First-principles data

Calculations on hexagonal lanthanum chloride with PBE yield a cell volume per atom of 27.3 Å3/atom.